First-principles data

According to r2SCAN, MgNi6Ga6 (space group No. 71) has a total magnetic moment per atom of 0.05 μ_B/atom.

According to r2SCAN, LaRhGe (space group No. 14) has an elastic tensor component C11 of 114 GPa, an elastic tensor component C12 of 52.6 GPa, an elastic tensor component C13 of 64.7 GPa, an elastic tensor component C22 of 109 GPa, an elastic tensor component C23 of 75.6 GPa and an elastic tensor component C33 of 114 GPa.

At the r2SCAN level, HfNiPt (space group No. 129) shows a ρλ product along the least favorable axis of 30.0 ×10⁻¹⁶ Ω m².

At the r2SCAN level, Mn2Pd8Sn (space group No. 12) shows a modulus of rigidity (G) of 52.7 GPa, a tensile modulus of 143 GPa, a Poisson's coefficient ν of 0.35, a ρ_calc of 10.7 g/cm³, a bulk modulus −V(∂P/∂V) of 160 GPa and a Ranganathan–Ostoja-Starzewski anisotropy index of 0.97.

At the r2SCAN level, La3Ta2N5Se2 (space group I4/mmm) shows a pressure coefficient of the band gap dE_g/dP of -16.0 meV/GPa, a computed derivative of the band gap with respect to ln V of 1.82 eV, a computed aV (lowest direct gap) of 1.82 eV and a bulk modulus −V(∂P/∂V) of 114 GPa.

According to r2SCAN, Ti3NbC2 (space group R-3m) has a lightness in the CIE L*a*b* color space of 76, an a* of 0.00, a yellowness (b*) of 6 and a C* of 6.

According to HSE06, Rb2BiPuSe4 (space group P2/m) has a computed bandgap of 1.93 eV.

According to r2SCAN, Pb2B2S5 (space group P41212) has an energy above the ground-state hull of 0.0 meV/atom, an E_coh of 4.25 eV atom⁻¹, a ρ_calc of 5.37 g/cm³ and an E_form (SOC) of -0.551 eV atom⁻¹. Measurements on Pb2B2S5 (tetragonal) find a density of 5.55 g/cm³ (X-ray density).